According to RPBE, the Σ3 (111)[1-10] symmetric tilt grain boundary in bcc Mo (pulled along its normal at 0 K with the lateral lattice held, 30-site bicrystal 4.5 Å across at its narrowest with boundaries 14 Å apart, 520 eV cutoff, strain counted from the clean bicrystal's length, tension positive) (remark: not fully relaxed) has a normal stress at 21.75% strain of 22.4 GPa, a normal stress at 22.5% strain of 23.7 GPa and a normal stress at 24% strain of 23.7 GPa.

According to DFT (r2SCAN), the Σ5 (210)[001] symmetric tilt grain boundary in fcc Cu (uniaxial strain along the GB normal at 0 K with no lateral strain, 30-site bicrystal supercell, shortest dimension 3.6 Å, 12 Å between GBs, E_cut = 450 eV, zero strain at the clean bicrystal length, positive in tension) (remark: not fully relaxed) has a normal stress at 18% strain of 10.7 GPa.